DFT results

As dangling bond backed by one each of As, Ga and In, with an S atom added, near the interface of Al2O3 on As-terminated In0.5Ga0.5As(001), 0.9 Å deep in In0.5Ga0.5As, interface 1, top As-terminated In0.5Ga0.5As(001)/Al2O3 interface; r²SCAN (remark: one site in one model; a lower electronic state wasn't relaxed; the site was built around H, so may be tight; a lower structure may be missing; the passivant also bonds to other atoms; includes a wider rearrangement of the stack; not checked against measurements); dissociation energy for release of a free S atom, defect charge q = +1 in both initial and final states: 3.72 eV
a Si dangling bond (backed by two Si and one O) with added S near the interface of HfO2/SiO2 on Si(001), 0.6 Å into the Si from interface 1, the upper (001) face of Si against SiO2; HSE (remark: one site in one model; the site was built around H, so may be tight; a lower structure may be missing; not checked against measurements); dissociation energy for release of a free S atom, defect charge q = -1 in both initial and final states: 4.35 eV; binding energy referenced to a single S atom in vacuum (Fermi level midway between the Si VBM and CBM, positive for exothermic binding): 3.56 eV; energy required to remove S as a free atom with EF at the bottom of the Si conduction band: 4.12 eV
Si dangling bond (backed by two O and one Si) with added S near the interface of SiO2 on Si(001) (model 2), in the amorphous SiO2, 0.9 Å away from interface 1; r²SCAN (remark: one site in one model; the defect moves or rebonds away from this site; the site was built around H, so may be tight; a lower structure may be missing; the passivant also bonds to other atoms; not checked against measurements); dissociation energy for release of a free S atom, defect charge q = +1 in both initial and final states: 0.58 eV
an O vacancy with added S near the interface of amorphous Al2O3 on amorphous InGaZnO4, 0.2 Å into the amorphous InGaZnO4 from interface 1; r²SCAN (remark: one site in one model; a lower structure may be missing; the passivant doesn't stay bonded at the defect; includes a wider rearrangement of the stack; an unsure charge correction; its depth differs with its charge; not checked against measurements); E_bind of S (isolated-atom reference, positive = stable against loss of the atom), EF at the amorphous InGaZnO4 VBM: 7.13 eV; binding energy of S relative to a free S atom (positive if bound), Fermi level at midgap of amorphous InGaZnO4: 4.11 eV